Simulation summary

With r²SCAN, we obtain for Engel's salt (KMgH<sub>9</sub>C<sub>2</sub>O<sub>10</sub>) a VB1–VB2 splitting of 0.21 eV. With r2SCAN+rVV10, we obtain for C<sub>8</sub>H<sub>4</sub>FNO<sub>2</sub> [P2<sub>1</sub>/c] a VB1–VB2 splitting of 0.00 eV. With r2SCAN+rVV10, we obtain for CsK<sub>2</sub>Sn<sub>2</sub>Cl<sub>7</sub> [Imm2] a VB1–VB2 splitting of 0.53 eV. Calculations on CTGS [P321] with r²SCAN yield a VB1–VB2 splitting of 0.00 eV. With r²SCAN, we obtain for zinc-blende beryllium polonide [F-43m] a VB1–VB2 splitting of 0.00 eV. Calculations on CuAs<sub>2</sub>Cl [R3m] with r2SCAN+rVV10 yield a VB1–VB2 splitting of 0.00 eV. With r2SCAN+rVV10, we obtain for C<sub>5</sub>H<sub>12</sub>CuIN<sub>2</sub>S [P-1] a VB1–VB2 splitting of 0.02 eV. With r²SCAN, we obtain for BaCaGa4O8 [P-31m] a VB1–VB2 splitting of 0.00 eV.